DFT results

CuCrP2Se6 (copper chromium selenophosphate) in No. 5
functional: r2SCAN+rVV10
remark: At 298 K the displacement of Cu is too large for harmonic theory to hold
lattice vibrational free energy at 50 K: 33 meV per atom
lattice vibrational free energy at 100 K: 27 meV per atom
lattice vibrational free energy at 200 K: 4 meV per atom
lattice vibrational free energy at 298 K: -29 meV per atom
lattice vibrational free energy at 600 K: -172 meV per atom
lattice vibrational free energy at 1000 K: -421 meV per atom